Zn substituting for Al at the Σ3 (112)[1-10] symmetric tilt grain boundary in CsCl-type NiAl (areal solute density 1.24 atoms/nm²) was studied in RPBE (remark: not checked against measurements), where its lowest segregation energy relative to the same kind of site in bulk NiAl (negative if bound) equals -0.17 eV.